Computed values

Within optB88-vdW//rev-vdW-DF2, Zr(CH3)Cp2 adsorbed on Al-terminated D023-ZrAl3(110) (remark: the same calculation in rev-vdW-DF2 missed its lab check) is found to have an E_f [reference phases: Zr(s), CH4(g), H2(g)] of 8.88 eV.